DFT results

With DFT-r2SCAN, we obtain for an unsupported 0.73-nm-thick nanosheet with (111) faces, made of molybdenum [Im-3m] (8 atomic layers, 300 K, current along [10-1]) (remark: not checked against measurements) a ballistic-limit G/W of 7.22 G₀/nm, a ballistic electrical conductance divided by cross-section area of 0.768 ×10¹⁵ S/m², a ballistic conductance per unit area relative to bulk of 0.668 and a ratio of electrical conductivity to that of the bulk for a common constant relaxation time of 0.260.
Calculations on gaseous Hf(OB(OSiH3)2)Cl3 with ωB97X-D3(BJ) yield a dipole moment μ of 2.57 D.
Calculations on interstitial Ru in monoclinic HfO2 [P21/c] (charge 0, atom: Ru with 4 O at 2.08 to 2.11 Å and 3 Hf at 2.46 to 2.84 Å, part of the defect) with HSE06 ΔSCF on r2SCAN geometries (remark: such values missed their lab check, which had only other elements) yield a Ru 3d core-level binding energy shift relative to substitutional Ru on the Hf site in charge state -2 of -1.15 eV.
With rev-vdW-DF2//r2SCAN+rVV10, we obtain for the etch step *AsH + HF(g) → F (on 1 Ga) + *AsH-H (HF splitting its H-F bond) on GaAs(110), with one OH on each top Ga and one H on each top As (1.35 nm² cell) (remark: not checked against measurements; an adsorbed atom ends beneath the surface; other bonds change too; the surface is metastable, as it has a lower form) a ΔE_rxn for the same dissociation from isolated reactants to the lowest-energy product located (not necessarily the bonding shown in the equation) of -0.12 eV.
With HSE06 on r2SCAN geometries, we obtain for an O atom (bonded to 4 In; 2.38 Å from the defect) at an O vacancy (charge +2; the missing O was bonded to 4 In; nearest metals In at 2.3 Å, In at 2.3 Å, In at 2.5 Å, In at 3.0 Å and In at 3.2 Å) in amorphous indium gallium oxide with an atomic In:Ga ratio of 3:1 (remark: such values missed their lab check; a learned potential made the glass; includes a lasting rearrangement of the glass) a ¹⁷O C_Q of 3.01 MHz.
With B2GP-PLYP-D3(BJ)//ωB97X-D3(BJ), we obtain for the dissociative attachment process e + NH2Br → Br + NH2⁻ in the gas phase (remark: not checked against measurements) a reaction threshold energy from thermochemistry at 0 K of 1.39 eV.
Calculations on the gas-phase abstraction Si(CH3)3(N(CH3)2) + OH → Si(CH2)(CH3)2(N(CH3)2) + H2O with ωB97X-D3(BJ) yield a length of the newly formed O–H bond in the second product of 0.96 Å, a Mayer bond index for the O-H bond formed in the second product of 1.00 and a partial atomic charge of oxygen in the second product (Hirshfeld method) of -0.33 e.
Calculations on aluminum-site palladium (Pd_Al) in sapphire (alumina) (net spin 0 μB at charge +1 and 1 μB at charge 0) with DFT-r2SCAN (remark: such energies were too low in their lab check) yield a vertical emission energy for radiative electron capture at charge state +1 of 3.52 eV, a Franck-Condon photoionization energy for electron release from charge 0 of 5.99 eV, a classical (Franck-Condon) emission energy for radiative hole capture at charge 0 of 1.16 eV and a vertical photoionisation energy for hole release from charge state +1 of 3.63 eV.
With B2GP-PLYP-D3(BJ)//ωB97X-D3(BJ), we obtain for gaseous ScCl2⁻ (singlet, anion of: scandium dichloride) a singlet–triplet splitting ΔEST (triplet minus singlet, no ZPE) of 0.38 eV.
Calculations on the reaction N-H* + ZrCp(NMe2)3 → N-Zr(NMe2)3* + CpH (ZrCp(NMe2)3 = (cyclopentadienyl)tris(dimethylamido)zirconium) on amorphous Si3N4, surface groups: 4.3 NH2/nm² + 4.3 NH/nm² (1.16 nm² cell) with r2SCAN+rVV10 (remark: one patch of a glass that a learned potential made; the slab has a lower form) yield a Bader charge of the reacting Zr atom at the transition state of 2.42 e.
Calculations on the gas-phase reaction BH2(NEtMe) → BH2(NHMe) + C2H4 with transition-state theory on PBE0-D3(BJ) (remark: not checked against measurements) yield a log10 k∞ (s⁻¹) at 200 °C of -25.6, a log10 k∞ (s⁻¹) at 300 °C of -18.6 and a log10 k∞ (s⁻¹) at 400 °C of -13.7.
Calculations on nitrogen at the coincidence-lattice interface of copper (111) with the (0001) face of β-phase Si3N4 (most stable interstitial site, one solute atom per 0.50 nm², matched at 9:1 surface cells, rotated by 0°, Si3N4 strained by -0.3% and -0.3%) with DFT-r2SCAN (remark: not checked against measurements; an idealized interface, with no sites tried inside the Si3N4) yield a solute trapping energy relative to an interstitial site in bulk Cu, negative if trapped of -1.94 eV.
With PBE0-D3(BJ), we obtain for the gas-phase reaction NbCl5(NCMe) → NbCl5 + MeCN (NCMe: acetonitrile) (remark: not checked against measurements) a BDE_298 of 68.7 kJ/mol and a reaction entropy at 298 K and 1 bar of 130 J/(mol K).
With DFT-r2SCAN, we obtain for an O atom (bonded to 2 Ga and 1 Zn at 1.84 to 2.06 Å) in amorphous In-Ga-Zn-O (In:Ga:Zn = 1:4:1) (defect-free, quenched sample 1) (remark: such values missed their lab check; a learned potential made the glass) a ¹⁷O C_Q of 6.03 MHz and a quadrupole asymmetry parameter η of 0.36.
Calculations on the Mo + C6H6 dissociation channel of the isolated Mo(C6H6) molecule with PBE0-D3(BJ)//ωB97X-D3(BJ) (remark: not checked against measurements) yield a BDE(0 K) of 0.94 eV.
With ωB97M-V/SMD//B3LYP-D4, we obtain for the aqueous oxidation of the Si-Si bond of Si(SiH3)2(OH)-SiH3 (a cluster model of silicon) by peracetic acid with HF (3 further explicit waters, etchant at 1 mol/L, its parts already together, an alternative to the lowest path found, one-step oxidation) (remark: this method missed its lab check) a Δ‡G at 25 °C (greatest increase from the reactants or any preceding local minimum) of 94.2 kJ/mol.
Calculations on surface-bound CH3O on the (111) facet of copper (0.9 nm² cell) with rev-vdW-DF2 yield an adlayer energy of formation normalized per adsorbate, 8.9 adsorbates per nm², reference gases CH4, H2O and H2 of 1.16 eV and an adlayer energy of formation normalized per adsorbate, 10.0 adsorbates per nm², reference gases CH4, H2O and H2 of 1.30 eV.
With DFT-r2SCAN, we obtain for the 19 O atoms (those within 4 Å of the defect) at an O vacancy holding one H (charge +1; as H on metal; the missing O was bonded to 3 Ga and 1 Zn; nearest metals Ga at 2.1 Å, Zn at 2.2 Å, Ga at 2.4 Å, Ga at 2.5 Å and Ga at 3.1 Å) in low-density non-crystalline InGaZnO4 (mass density 5.53 g/cm³) (remark: not checked against measurements; a learned potential made the glass; the structure isn't a minimum in HSE06; without the cell's charged background, about 0.2 eV higher per unit of positive charge) a mean initial-state ΔEB(O 1s) relative to the same atoms with no defect of 0.27 eV.
With optB88-vdW//rev-vdW-DF2, we obtain for the decomposition of surface-bound O2 to 2 surface-bound oxygen atoms on Ru(0001) already carrying 5.9 O per nm² (1.02 nm² cell) (remark: not checked against measurements) a reaction energy for separately adsorbed reactants and products of -2.78 eV.
Calculations on tetragonal titanium beryllide (r2SCAN structure) with PBEsol + Boltzmann transport with a constant mean free path (remark: not checked against measurements) yield a three-axis average of the transverse orbital MR at a field-mean free path product of 100 T nm of 1.5 %, a three-axis average of the transverse orbital MR at a field-mean free path product of 1000 T nm of 42 %, a three-axis-averaged longitudinal orbital magnetoresistance at Bλ = 100 T·nm of 1.0 % and a three-axis-averaged longitudinal orbital magnetoresistance at Bλ = 1000 T·nm of 28 %.
With LAK on r2SCAN geometries, we obtain for a Ga atom (bonded to 4 O; 3.75 Å from the defect) at interstitial H (charge -1; as H on metal; nearest metals In at 1.7 Å, In at 3.1 Å, In at 3.3 Å, Ga at 3.6 Å and Zn at 3.7 Å) in amorphous In-Ga-Zn-O (In:Ga:Zn = 3:1:2) (remark: such values missed their lab check; a learned potential made the glass; usually not the lowest form at this charge) a C_Q(⁷¹Ga) of 10.1 MHz.
Calculations on wurtzite Al0.75Sc0.25N:O with 6.25% anion-site substitution and 2.08% of cation sites vacant for charge compensation ((0001) film at -1% biaxial strain, one quasi-random Al35Sc12N45O3 cell) with r2SCAN+rVV10 yield a mean Z*⊥(O), perpendicular to c of -2.03 e and a mean transverse (Born) effective charge Z*T of O for displacement and polarization along c of -2.82 e.
With DFT-HSE06, we obtain for a stack of HfO2/SiO2 on Si(001) (model 2) (interface 2, the first interface of SiO2 with HfO2) (remark: one small model of the interface; this method missed its lab check) a VBO, E_VBM(a-SiO2) − E_VBM(a-HfO2) of -0.55 eV and a CB offset for electrons in a-SiO2 at the a-HfO2 barrier, EC(a-HfO2) − EC(a-SiO2) of -1.37 eV.
With transition-state theory on CCSD(T)//PBE0-D3(BJ), we obtain for the gas-phase reaction Ta(NEt)(OiPr)3 → Ta(NEt)(OH)(OiPr)2 + propene (remark: not checked against measurements) a log10 k∞ (s⁻¹) at 200 °C of -15.1, a log10 k∞ (s⁻¹) at 300 °C of -10.0 and a log10 k∞ (s⁻¹) at 400 °C of -6.4.
With RPBE at r2SCAN's lattice, we obtain for N on O's site next to interstitial H in β-Ga2O3 [C2/m] (charge 0, at a 3-fold site of O, Cs symmetry, local vibrational mode: the 3rd highest of 3, a bend or wag of H across its bond to N) a harmonic vibrational frequency of 1179 1/cm.
With PBE0-D3(BJ)//ωB97X-D3(BJ), we obtain for the gas-phase ion-pair formation e⁻ + AsH(tBu) → As(tBu)⁺ (rearranged) + H⁻ + e⁻ (remark: not checked against measurements) a reaction threshold energy from thermochemistry at 0 K of 9.99 eV.
Calculations on an O atom (neighbours Ga at 1.83 Å (which has 2 O), Ga at 1.86 Å (4 O), Ga at 1.93 Å (5 O); 2.95 Å from the defect) at an O vacancy holding one H (charge 0; as H on metal; the missing O was bonded to 2 Ga and 1 Zn; nearest metals Ga at 1.6 Å, Ga at 1.9 Å, Zn at 2.5 Å, Zn at 3.0 Å and Zn at 3.3 Å) in amorphous Ga-Zn oxide (Ga:Zn = 1:1) with LAK on r2SCAN geometries (remark: not checked against measurements; a learned potential made the glass; this form is never the stable one in HSE06) yield a ¹⁷O isotropic hyperfine coupling constant of -44.7 MHz, a principal ¹⁷O hyperfine coupling constant of smallest magnitude of -31.4 MHz, an intermediate-magnitude principal component of the oxygen-17 hyperfine interaction of -32.2 MHz and a ¹⁷O HFC tensor principal value of greatest magnitude of -70.4 MHz.
With transition-state theory on rev-vdW-DF2//r2SCAN+rVV10, we obtain for the reaction C6H9* + H2 → hexyne + H* at a full inhibitor layer of 3-hexyne (bound by hexyne → C6H9* + ½ H2; 3.4 per nm²) on bare W(110) slab (1.48 nm² cell, gas at 10 Pa) (remark: r2SCAN+rVV10 missed its lab check on layers' densities and losses; a barrierless path may exist; a higher saddle may lie on the way; the saddle may be that of another motion) an Arrhenius activation energy of the reaction from the adsorbed state at 250 °C of 0.85 eV, a log10(k/s⁻¹) from the adsorbed state at 250 °C of 4.9, a lg(k_rev/s⁻¹), T = 250 °C of -0.6 and a lg of the reactive collision probability at the surface at 250 °C of -22.0.
With r2SCAN+rVV10 on rescaled rev-vdW-DF2 geometries, we obtain for substitutional Pt at a lattice site 2.2 Å below the stepped Ir(211) surface (remark: the same calculation in rev-vdW-DF2 missed its lab check on pure metals) a substitution energy of Pt for Ir relative to bulk Pt and bulk Ir of 0.21 eV and a segregation energy ΔE_seg referenced to a like site 4.6 Å beneath the surface (negative values favour this site) of -0.06 eV.
With r2SCAN+rVV10, we obtain for a surface Al atom (bonded to 6 Ni and 4 Al, and to N of the adsorbate; level with the adsorbate-free surface's top heavy atom) beside intact adsorbed Co(CO)3(NO) on clean NiAl(110) (coverage 1.08 per nm²) a smallest bonded Al–Ni distance of 2.40 Å, an Al-Ni bond length (max) of 2.68 Å, a lower end of the Al–Al bond-length range of 2.85 Å, a longest Al–Al bond length of 2.99 Å and an Al–N bond length to the adsorbate of 1.90 Å.
With scalar-relativistic r2SCAN, we obtain for the isolated neutral Lu–Ir diatomic system (lowest electronic state found, positive if the Ir end is positive) a dipole at 1.6 Å internuclear separation of -3.01 D, a dipole at 1.8 Å internuclear separation of -3.32 D and a dipole at 2 Å internuclear separation of -4.01 D.
With HSE06-D3(BJ)//r2SCAN+rVV10 with a ωB97M-V cluster correction, we obtain for the reaction Si4H10(g) → Si2H5* + Si2H5* (dissociative adsorption) at the two atoms of one dimer (bare Si and bare Si) on otherwise chlorine-covered silicon (001)-(2×1) surface (2.36 nm² cell) (remark: r2SCAN+rVV10 missed its lab check on barriers; a lower path may exist) an activation energy from the adsorbed state of 0.91 eV, an ETS − E(separated reactants) of -0.14 eV, an activation energy for the back reaction of 2.73 eV and an overall activation energy, largest rise from any state to a later one of 0.91 eV.